coincidence interface of tetragonal WSi2(110) with Ti-terminated TiN(111), 4:9 lattice match, 0.2° rotation, strains of 1.2% and 0.4% in TiN
functional: RPBE
remark: not checked against measurements; an idealized interface
W$_{sep}$ for cleavage within the WSi$_{2}$, interfacial WSi$_{2}$ layer left on the interface: 3.77 J/m^2

coincidence interface of tetragonal WSi2(110) with Si-terminated 3C-SiC(111), 4:9 lattice match, 0.2° rotation, strains of -1.7% and -2.5% in SiC
functional: r²SCAN
remark: not checked against measurements; an idealized interface
W$_{sep}$ for cleavage within the WSi$_{2}$, interfacial WSi$_{2}$ layer left on the interface: 3.96 J/m^2